Computed values

IrK2O4 (001) (space group C2/m, no. 12), t_film = 5.8 Å | LDA (remark: doubtful: the smearing may have much effect on the result) | net magnetization: 0.13 μ_B/atom
Ni2Pt, slab cut parallel to the (001) plane, ~11 Å thick, outermost Ni replaced by Co | PBEsol (remark: doubtful) | net magnetization: 0.82 μ_B/atom
NiPtCo4 (space group Pmm2, no. 25) | LDA | net magnetization: 1.23 μ_B/atom
Ni4Pt2Co (11-20) (space group R3m, no. 160), t_film = 6.5 Å | r²SCAN+rVV10 | net magnetization: 0.90 μ_B/atom